DFT results

crystal; symmetry; case; functional; remark; highest optical phonon frequency at Γ [cm-1]
BaCdAsF; P4/nmm, #129; at the lattice parameters of BaCdSbF; PBEsol; without LO-TO splitting; 221